First-principles data

compound & space group & case & functional & remark & result \\
\hline
HfO2 & Pca21 & interstitial O, net spin 0 μB at charge 0 and 1 μB at charge -1 & DD-r2SCAN & one charge is never the lowest (negative U) & (−/0) acceptor level above the valence band 3.16 eV; (−/0) acceptor level below the conduction band 3.71 eV \\
bixbyite scandia & - & complex of a N atom occupying an O lattice site and the Sc vacancy, ground-state structure at each charge state q & DD-r2SCAN & not checked against measurements & (+/2+) double donor level above the valence band 2.58 eV; shift per unit pressure of the (+2/+1) defect level measured from the valence band edge, E$_T$ − E$_V$ -20 meV/GPa; pressure coefficient of E$_C$ − ε(+2/+1) 29 meV/GPa \\
HfZrO4 & Pc & La on Hf's site next to N on O's site, an ordered alloy, in its lowest form at each charge & HSE06 & not checked against measurements & (0/2+) transition level above the valence band 1.94 eV; shift per unit pressure of the (+2/0) defect level measured from the valence band edge, E$_T$ − E$_V$ -10 meV/GPa; pressure coefficient of E$_C$ − ε(+2/0) 21 meV/GPa \\
isolated Co atom dissolved interstitially in an amorphous Si-rich SiN:H dielectric (H atomic fraction 13%) & - & most stable site in each amorphous cell, cell-averaged & PBEsol on r2SCAN geometries & not checked against measurements; the glass is a bond-switching model; this method may prefer other sites; charge or spin leaves the guest in some cells; inside a band & (+/2+) double donor level above the valence band -0.52 eV \\